Pt-Ni-Sn compound Pt₂Ni₃Sn₄ (P3m1, trigonal), neutral Ni-on-Pt antisite defect (Ni_Pt) (8-fold site), 36-atom supercell, referenced to the pure elements
functional: DFT (PBEsol)
formation energy: 0.89 eV

Ca-Mg-La compound CaMgLa₂ (P4mm, tetragonal), neutral Ca-on-Mg antisite defect (Ca_Mg), 32-atom supercell, referenced to the pure elements
functional: MACE-MPA-0 (machine-learned potential)
formation energy: 0.47 eV

magnesium rhodium silicide MgRh₆Si₄ (P-6m2, hexagonal), neutral vacant Rh site (Va_Rh) (5-fold site), 33-atom supercell, referenced to the pure elements
functional: hybrid DFT (HSE06)
remark: doubtful: it includes the strain energy of another functional's geometry
formation energy: 2.74 eV

Sc2I3 (C2/m), neutral I vacancy (site 1 of 3), 30-atom cell, Sc-rich
functional: r2SCAN+D3(BJ)
formation energy: 1.03 eV

cadmium mercury telluride CdHg₆Te₇ (R3m, rhombohedral), neutral Hg self-interstitial (Hgᵢ), 42-atom supercell, referenced to the pure elements
functional: hybrid DFT (HSE06)
remark: doubtful: it includes the strain energy of another functional's geometry
formation energy: 1.63 eV

rubidium indium bismuth hydride RbInBiH (R3m, rhombohedral), neutral vacant Bi site (Va_Bi), 32-atom supercell, referenced to the pure elements
functional: r2SCAN+D3(BJ)
formation energy: 2.08 eV

potassium hafnium tantalum oxide K₂HfTaO₆ (Fm-3m, cubic), neutral vacant K site (Va_K), 40-atom supercell, referenced to the pure elements
functional: r2SCAN+D3(BJ)-ATM
formation energy: 5.42 eV

Ca2Cu3Zn (Fmmm), neutral Zn-on-Cu antisite (site 1 of 2), 36-atom cell, from the pure elements
functional: DFT (r2SCAN)
formation energy: -0.31 eV

CdS₇SeZn₇ (P3m1, trigonal), neutral vacant S site (Va_S) (site 4 of 7), 48-atom supercell, referenced to the pure elements
functional: r2SCAN+D3(BJ)
formation energy: 4.40 eV

Nb₂SSeTe₂ (P3m1, trigonal), neutral Se-on-Te antisite defect (Se_Te) (site 1 of 2), 24-atom supercell, referenced to the pure elements
functional: r2SCAN-L
remark: doubtful: it includes the strain energy of another functional's geometry
formation energy: -0.88 eV

scandium indium gallium nitride Sc₂In₃GaN₆ (C2/m, monoclinic), neutral vacant N site (Va_N) (next to 4 In and 2 Sc), 36-atom supercell, referenced to the pure elements
functional: MACE-MPA-0+D3(BJ) (machine-learned potential)
formation energy: 1.57 eV

PtS₇Sn₃Te (R3m, rhombohedral), neutral S-on-Sn antisite defect (S_Sn), 24-atom supercell, referenced to the pure elements
functional: PET-OMAD-S (machine-learned potential)
formation energy: 2.22 eV

nickel gold oxide Ni₃AuO (Pm-3m, cubic), neutral vacant Au site (Va_Au), 35-atom supercell, referenced to the pure elements
functional: DFT (r2SCAN)
formation energy: 1.92 eV

PtSe₂Te₂Zr (P3m1, trigonal), neutral vacant Te site (Va_Te) (site 4 of 4), 36-atom supercell, referenced to the pure elements
functional: rev-vdW-DF2
remark: doubtful: it includes the strain energy of another functional's geometry
formation energy: 1.71 eV

Hf2TiVO8 (Pmmm), neutral Ti-on-Hf antisite (site 2 of 2), 36-atom cell, from the pure elements
functional: r2SCAN+rVV10
formation energy: 1.33 eV

Fe-Rh compound Fe₅Rh (P-3m1, trigonal), neutral vacant Fe site (Va_Fe) (site 3 of 3), 36-atom host supercell, Fe-rich regime
functional: PET-OMat-S (machine-learned potential)
formation energy: 1.90 eV